r2SCAN meta-GGA run on Zr2CS MAX phase (P6_3/mmc), -1.2% biaxial strain in the (11-20) plane finished: (11-20) out-of-plane strain = 0.791 %
DFT (PBEsol) run on ordered Ga0.5Al0.5P0.5As0.5 (R3m), -1% biaxial strain in the (11-20) plane finished: (11-20) out-of-plane strain = 0.627 %
r2SCAN meta-GGA run on ordered W0.5Mo0.5N (P-3m1), +3% biaxial strain in the (11-20) plane finished: (11-20) out-of-plane strain = -2.080 %
DFT-LDA run on hexagonal InGaO3 (P6_3/mmc), -3% biaxial strain in the (11-20) plane finished: (11-20) out-of-plane strain = 3.497 %